Computed values

formula; space group; system; theory; mean Pt 4f7/2 binding energy with a core hole [eV]; range of the Pt 4f7/2 binding energies over the sites [eV]
pyrite-type PtBi2; Pa-3; element: Pt; r2SCAN, with a core hole; 71.88; 0.00